| compound | case | functional | remark | overall barrier (without zero-point energy) [eV] |
|---|---|---|---|---|
| inward O diffusion at Ru(0001) | O coverage 15.7 nm⁻² (9 per cell), least strongly bound atom, lowest-energy subsurface site at depth ≤ 2.15 Å → lowest-energy site at depth 2.15–4.3 Å, others stay on the surface | BEEF-vdW on rescaled rev-vdW-DF2 geometries | not checked against measurements | 1.55 |